Computed values

Within r2SCAN, Ti2Ir5Ge [Pbam] is found to have a ρλ along the worst axis of 38.4 ×10⁻¹⁶ Ω m².
CuTh2(PO4)3 [C2/c] was studied in r2SCAN, where its Cu 3d PDOS per atom integrated over occupied states equals 9.7, its mean energy of the filled copper 3d states measured from the valence band edge equals -0.69 eV, its Th 6d PDOS per atom integrated over occupied states equals 1.3, its mean energy of the filled thorium 6d states measured from the valence band edge equals -5.82 eV, its Th 5f PDOS per atom integrated over occupied states equals 0.6 and its mean energy of the filled thorium 5f states measured from the valence band edge equals -4.42 eV.
BaSbBr [P21/m] was studied in r²SCAN+rVV10, where its volume-specific absorption cross-section σ_abs/V of a small sphere in H₂O (400–700 nm) equals 22 μm²/μm³ and its volume-specific absorption cross-section σ_abs/V of a small sphere in H₂O (700–1350 nm) equals 4.1 μm²/μm³.
ordered ScSb0.2As0.8 [I4/m] was studied in r2SCAN, where its reflectance at 450 nm equals 41 %, its reflectance at 550 nm equals 42 %, its reflectance at 633 nm equals 43 % and its reflectance at 650 nm equals 43 %.
Within r²SCAN shifted to the HSE06 gap, InCd2TlF8 [P2/m] is found to have a long-wavelength index of refraction of 1.65, an ε_∞ of 2.72, a refractive index n (λ = 589 nm) of 1.69, a long-wavelength Δn of 0.041, a birefringence (λ = 589 nm) of 0.050 and a constringence of 24.
AlFeO3 [Pna21] was studied in HSE06, where its computed VBM–CBM gap equals 3.64 eV.
RuTl2NaF6 [Fm-3m] was studied in r2SCAN, where its ΔH_f equals -2.19 eV per atom.
Within r2SCAN, Mn2VTi6 [C2/m] is found to have a ΔH_f of -0.02 eV per atom.